NaCl-type tin selenide, niobium dopant on a tin site (Nb$_{Sn}$), 1 in 16 / r2SCAN+rVV10 / total spin moment per cell: 3 μ_B / maximum local spin moment: 2.095 μ_B
SnPb$_2$TeO$_4$Br$_2$ (Amm2, #38) / MACE-MPA-0 (machine-learned potential) / heat of formation: -1.30 eV/atom